Computed values

r2SCAN+D3(BJ)-ATM predicts that the (100) surface of Ag2Zn8Ga in C2/m (6.7 Å film) has a vacuum work function of 4.41 eV. HISS predicts that a tetragonal BaZn₂InSn(100) slab in P4/nmm (9.3 Å film) (remark: doubtful) has a D(E) averaged from about 0.2 eV below to about 0.2 eV above E_F of 0.316 states/eV per atom. HSE gives a tin substitutional on phosphorus (Sn_P) (site 2 of 4) in orthorhombic Ga₆AlP₄As₃ in Imm2 (1 in 8) a calculated largest E_g near the Fermi energy of 1.093 eV and a calculated electronic gap between occupied and empty levels of 0.000 eV. AM05 predicts that Sn substituting for Zn in Ag3Zn2Al6 in R-3m (1 in 8) (remark: doubtful: it includes the strain energy of another functional's geometry) has a substitution energy E_sub of 0.61 eV. r2SCAN+rVV10 gives a monoclinic V₃WCr(001) slab in C2/m (17.5 Å film) (remark: doubtful: it includes the strain energy of another functional's geometry) a γ_surf of 3.44 J m⁻². r²SCAN predicts that a tetragonal HfZr₄C₄N(001) slab in I4/mmm (11.6 Å film) has a calculated bandgap energy of 0.00 eV. TPSS predicts that a tetragonal BaSrZr₂O₆(100) slab in I4̄2m (11.6 Å film) (remark: doubtful: it includes the strain energy of another functional's geometry) has a γ_surf of 1.10 J m⁻². r²SCAN predicts that a sheet of monoclinic V₂CrS₆ in C2/m (1 layer) has a vacuum work function of 6.01 eV. In experiments on SmNi2Ge2 (I4/mmm), a = 4.086, c = 9.809 Å (CeAl2Ga2 type). GGA-PBEsol predicts that tetragonal SmNi₂Ge₂ in I4/mmm has a lattice parameter a of 4.060 Å, a c-axis lattice parameter of 9.873 Å, a ρ of 8.430 g cm⁻³, an average nearest-neighbor distance of 2.503 Å and a minimum atomic pair distance r_min of 2.340 Å. SOGGA gives a β-UCdO₄(010) slab (3.5 Å film) an ionization potential of 6.59 eV. SevenNet-l3i5 (machine-learned potential) gives monoclinic Ba₇Sb₄O in C2/m a heat of formation of -1.26 eV atom⁻¹. GGA-PBEsol gives a ruthenium substitutional on niobium (Ru_Nb) in rhombohedral Mg₂ScNbO₆ in R3 (1 in 4) a substitution energy E_sub of 6.73 eV.